At the r2SCAN-D4//ωB97X-D3(BJ) level, the gas-phase dissociative ionization e⁻ + Rh(iPr-amd)(C2H4) → Rh(iPr-amd) + C2H4⁺ + 2 e⁻ (iPr-amd: N,N'-diisopropylacetamidinato) (remark: not checked against measurements; a ground state's spin is unsure) shows a minimum energy thermochemically required for the reaction at 0 K of 12.34 eV. At the CCSD(T)//ωB97X-D3(BJ) level, the gas-phase dissociative ionization e⁻ + Y(OH)(OEt)2 → Y(OEt)2⁺ + OH + 2 e⁻ (remark: not checked against measurements) shows a minimum energy thermochemically required for the reaction at 0 K of 10.73 eV. According to PBE0-D3(BJ)//ωB97X-D3(BJ), the gas-phase ion-pair formation e⁻ + PdCpH → PdH⁺ + Cp⁻ + e⁻ (remark: not checked against measurements) has a minimum energy thermochemically required for the reaction at 0 K of 8.95 eV. At the PBE0-D3(BJ)//ωB97X-D3(BJ) level, the gas-phase dissociative ionization e⁻ + V(SMe)4 → V(SMe)3 + SMe⁺ (rearranged) + 2 e⁻ (remark: not checked against measurements) shows a minimum energy thermochemically required for the reaction at 0 K of 10.60 eV. At the r2SCAN-D4//ωB97X-D3(BJ) level, the gas-phase ion-pair formation e⁻ + AlMe2(hmds) → AlMe2⁺ + hmds⁻ + e⁻ (hmds: bis(trimethylsilyl)amido) (remark: not checked against measurements) shows a minimum energy thermochemically required for the reaction at 0 K of 8.40 eV. According to r2SCAN-D4//ωB97X-D3(BJ), the gas-phase dissociative ionization e⁻ + AlCl(SMe) → AlCl + SMe⁺ (rearranged) + 2 e⁻ (remark: not checked against measurements) has a minimum energy thermochemically required for the reaction at 0 K of 10.02 eV. At the CCSD(T)//ωB97X-D3(BJ) level, the gas-phase dissociative electron attachment e⁻ + MoO2Cl(NMe2) → MoO2(NMe2) + Cl⁻ (remark: not checked against measurements; some of this molecule's thresholds have a large triples correction) shows a minimum energy thermochemically required for the reaction at 0 K of 0.81 eV. At the B2GP-PLYP-D3(BJ)//ωB97X-D3(BJ) level, the gas-phase dissociative ionization e⁻ + MnCp(CO)2(NH3) → MnCp(CO)(NH3)⁺ + CO + 2 e⁻ (remark: not checked against measurements; a ground state's spin is unsure) shows a minimum energy thermochemically required for the reaction at 0 K of 7.93 eV.